First-principles data

Crystal & Symmetry & Functional & Lowest optical phonon at the zone centre (negative if imaginary) [cm⁻¹] \\
\hline
Ge1 Ni1 Pd1 & P-62m, no. 189 & MACE-MPA-0 (machine-learned potential) & 87.72 \\
Cl2 H1 Rb3 & P-3m1, no. 164 & PET-OMAD-S (machine-learned potential) & 46.38 \\
Sn1 Ta8 & I4/mmm, no. 139 & PET-MAD-S 1.6 (machine-learned potential) & 49.28 \\
Ga1 La1 Ni2 & P63/mmc, no. 194 & DFT-PBEsol & 49.11 \\
La2 Ni2 O5 & P42/m, no. 84 & MACE-MPA-0 (machine-learned potential) & 58.15 \\
C5 Hf3 Nb1 V1 & Imm2, no. 44 & PET-MAD-S 1.6 (machine-learned potential) & 88.83 \\
Co1 Ir1 Ti4 & P4/mmm, no. 123 & PET-OMat-S (machine-learned potential) & 109.0 \\
Mo3 Nb2 Si10 & Fmmm, no. 69 & PET-OMat-S (machine-learned potential) & 106.8 \\
Mo2 Ta1 Ti1 & P4mm, no. 99 & DFT-PBEsol & 121.5 \\
Mn1 Pd1 Si2 Y1 & I-4m2, no. 119 & DFT-PBEsol & 150.1 \\
BaYPt2 & P4/mmm & PET-OMAD-S (machine-learned potential) & 53.42 \\
Hf4In2BN & P-3m1 & DFT-PBEsol & 46.92 \\